{"compound": "α-cristobalite SiO2(101) with 4.9 × 10¹⁴ NH2 cm⁻²", "system": "etch step (*O)2SiF2 + HF(g) + H2O(g) → (*O)SiF3 + *OH + H2O(g) (HF breaking the Si-O back bond, with H2O as the proton's relay; once the site has reacted with 1 HF), 1.63 nm² cell", "method": "HSE06-D3(BJ)//r²SCAN+rVV10 with a CCSD(T) cluster correction", "remark": "r2SCAN+rVV10 missed its lab check on barriers; the surface is metastable, as it has a lower form", "activation barrier relative to the adsorbed reactants [eV]": 1.42, "transition-state energy minus the sum of the isolated reactant energies [eV]": 0.26, "backward activation energy Ea,b (adsorbed products as reference) [eV]": 0.99}
{"compound": "cyclo[CH2CH2CH2CH2CH2](ads) on Pt(111)", "method": "rev-vdW-DF2", "remark": "this method missed its lab check on binding energies", "harmonic Gibbs free energy of adsorption at 10 Pa and 200 °C [eV]": 0.50, "harmonic Gibbs free energy of adsorption at 10 Pa and 300 °C [eV]": 0.74, "harmonic Gibbs free energy of adsorption at 10 Pa and 400 °C [eV]": 0.98}
{"compound": "single V adatom on one-layer WSe2", "method": "PBEsol", "remark": "the same calculation in r2SCAN+rVV10 missed its lab check on barriers; a closer site of lower spin may have been missed", "lowest-barrier direction's hop activation energy [eV]": 0.681}
{"compound": "Si (silicon)", "system": "substitutional Ga paired with Fe in an interstitial position, net spin 4 μB at charge +1 and 3 μB at charge 0", "method": "HSE06", "remark": "such energies were too low in their lab check", "vertical photoluminescence energy for electron capture at charge +1 [eV]": 0.82, "vertical photoionisation energy for electron release from charge state 0 [eV]": 0.98, "Eem for hole capture at q = 0 (vertical, if radiative) [eV]": 0.16, "vertical photoionization energy for hole emission from charge state +1 [eV]": 0.32}